Simulation summary

Cu2WTe4 (copper tungsten telluride) [No. 114] by rev-vdW-DF2 => net magnetic moment μ 0.0 μ_B/atom
NbB3 [C2/c] by r2SCAN meta-GGA => net magnetic moment μ 0.0 μ_B/atom
SnGe2O6 [C2/c] by r2SCANh => net magnetic moment μ 0.0 μ_B/atom
Ta6S [C2/c] by r2SCAN meta-GGA => net magnetic moment μ 0.0 μ_B/atom